formula; space group; functional; result; measured
Li2MgSiS4; Pna21, #33; r²SCAN; atomic volume 20 Å^3/atom; -
tetragonal CuI; -; r2SCAN+D4; crystallographic density D_x 5.96 g/cm3; CuI (F-43m): density 5.63 g/cm³ (298 K)